| formula | symmetry | functional | remark | result |
|---|---|---|---|---|
| Rh2AgGa3 | P4/mmm | HSE06 | doubtful: it relaxed to a cell whose proportions differ from the given one's by over 8% | lowest Γ-point phonon frequency excluding acoustic modes (imaginary reported as negative) 30.89 1/cm |
| orthorhombic Sc4AgAl3 | Pmmm | HSE06 | - | V/N 19.6 Å³/atom |